First-principles data

Within DFT-LDA, perovskite BaZrO3 with 2 interstitial H and 1 Ba vacancy in 8 formula units (lowest arrangement found, stress-free, space group Pmm2, pseudocubic axes a ≤ b ≤ c) (remark: the same calculation in PBEsol on the r2SCAN+rVV10 structure missed its lab check) is found to have an ε_∞,aa of 4.80, a relative permittivity at optical frequencies for E ∥ b of 4.82 and an ε^∞_cc of 4.59.